r2SCAN+rVV10 gives Tl2CdGeSe4 [No. 121] a magnetic moment of 0.0 μ_B/atom.